With HSE06, we obtain for germanium substituting for silicon (Ge_Si) in O66.67Hf16.67Si16.67 glass (remark: this method missed its lab check; a learned potential made the glass) a standard deviation over sites of the vertical level above valence band (charge -1 to 0) of 0.63 eV and a standard deviation over sites of the vertical level above valence band (charge -2 to -1) of 0.25 eV.